Within r²SCAN, rhombohedral TiNbC2 [R3m, rhombohedral] (in the unit cell of TiCrC2) (remark: without LO-TO splitting) is found to have a maximum zone-center phonon frequency (no LO-TO splitting) of 874 cm-1. Within HSE06, monoclinic Sr2HfZrO6 [Cm, monoclinic] (remark: doubtful: it includes the strain energy of another functional's geometry) is found to have an enthalpy of mixing ΔH_mix from the C2/m end members SrZrO3 and SrHfO3 of 0.133 meV atom⁻¹.